Computed values

1. Mg2Pt2Zn3 (space group C2/m): r²SCAN principal EFG component Vzz at the Pt site -12.1 ×10²¹ V/m², (Vxx − Vyy)/Vzz at the Pt site 0.15
2. tetragonal FrMnAs (space group P4/nmm): r2SCAN+SOC Mn orbital moment for magnetization along the c axis 0.016 μB, Mn orbital moment for magnetization along the a axis 0.010 μB
3. VCrGe (space group Pnma): r2SCAN+SOC magneto-crystalline anisotropy energy density K_MCA 0.10 MJ/m³, magnetocrystalline anisotropy (MCA) 0.014 meV per magnetic atom, anisotropy field 0.92 T, κ (magnetic hardness) 1.28, theoretical maximum energy product 16 kJ/m³
4. hexagonal Rb6InS4 (space group P6_3mc): r2SCAN+rVV10 minimum indium–sulfur bond distance d_min 2.50 Å, minimum rubidium–sulfur bond distance d_min 3.34 Å
5. tetragonal W4Mn (space group I4/m): r2SCAN+SOC W orbital moment for magnetization along the c axis -0.004 μB, W orbital moment for magnetization along the a axis 0.001 μB
6. triclinic Fe(C4H4N8)(SCN)2·2H2O (space group P-1): r2SCAN+SOC (remark: The undoped crystal's own electrons and holes change the coefficient by 10 μV/K or more up to 10¹⁹ per cm³ at 600 K and up to 10²⁰ at 900 K, and the second set's often at heavier doping and lower temperature too. Those values hang on the gap, and on giving electrons and holes the same relaxation time. r2SCAN usually makes a gap too narrow; The holes are so heavy that they may hop rather than move in bands, which the calculation assumes) intrinsic σ/τ at 300 K 1.2e-05 ×10¹⁸ per Ω m s
7. orthorhombic Mg3AuSn (space group Pmma): r²SCAN principal EFG component Vzz at the Au site 4.01 ×10²¹ V/m², (Vxx − Vyy)/Vzz at the Au site 0.43, Au NQCC (absolute value) 53.0 MHz, max. NQR freq. (Au) 27.3 MHz
8. tetragonal Na2Ti2As2O (space group I4/mmm): r2SCAN0 formation energy per atom -1.50 eV atom⁻¹
9. tetragonal Hf2AuSi2 (space group P4/mbm): r²SCAN Au NQCC (absolute value) 81.9 MHz, max. NQR freq. (Au) 41.0 MHz, (Vxx − Vyy)/Vzz at the Si site 0.19
10. Sr2MnHfS5 (space group Cmc21): r²SCAN rms displacement of Sr along the a axis at 298 K 0.089 Å, square root of the b-axis mean-square displacement of Sr at 298 K 0.113 Å, Sr c-axis RMS displacement at 298 K 0.132 Å, rms displacement of Mn along the a axis at 298 K 0.106 Å, square root of the b-axis mean-square displacement of Mn at 298 K 0.127 Å, Mn c-axis RMS displacement at 298 K 0.110 Å
11. tetragonal Ba2SrBN3 (space group P4/mmm), holes: HSE06+SOC thermopower S with 1e+18 carriers/cm³ at 900 K 791 uV/K, thermopower S with 1e+19 carriers/cm³ at 900 K 593 uV/K, thermopower S with 1e+20 carriers/cm³ at 900 K 395 uV/K, thermopower S with 1e+21 carriers/cm³ at 900 K 205 uV/K
12. SrAgScTe3 (space group P21/m): r2SCAN+SOC (remark: The undoped crystal's own electrons and holes change the coefficient by 10 μV/K or more up to 10¹⁸ per cm³ at 600 K and up to 10¹⁹ at 900 K, and the second set's often at heavier doping and lower temperature too. Those values hang on the gap, and on giving electrons and holes the same relaxation time. r2SCAN usually makes a gap too narrow. HSE06 gives these bands a gap of 0.81 eV) undoped thermopower at 600 K with ∇T along the direction of best electrical conduction 36 uV/K, undoped thermopower at 900 K with ∇T along the direction of best electrical conduction -8 uV/K
13. tetragonal TbRh4B4 (space group P4_2/nmc): r²SCAN spectral width of the indefinite-permittivity range 0.00 eV
14. monoclinic Li4PtIrO6 (space group C2): r²SCAN magnitude of the Ir spin magnetic moment with spin-orbit coupling 0.17 μB
15. Fd-3m C(100) on I4mm BaSrTi2O6(110) [perovskite (100)]: r2SCAN+rVV10 interface dipole potential 0.91 eV
16. CaNbSi2O7 (space group C2): r²SCAN rms displacement of Ca along the a axis at 298 K 0.090 Å, square root of the b-axis mean-square displacement of Ca at 298 K 0.075 Å, Ca c-axis RMS displacement at 298 K 0.122 Å, rms displacement of Nb along the a axis at 298 K 0.058 Å, square root of the b-axis mean-square displacement of Nb at 298 K 0.059 Å, Nb c-axis RMS displacement at 298 K 0.063 Å